DFT results

| formula | symmetry | case | functional | average electron effective mass [m₀] |
|---|---|---|---|---|
| rorisite (CaFCl) | P4/nmm | +3% biaxial strain in the (001) plane, other dimensions held | r2SCAN | 0.70 |